DFT results

| formula | theory | total energy with respect to the I4̄2d structure [meV/atom] |
|---|---|---|
| orthorhombic SiS₂ | r²SCAN+D4 | -3.82 |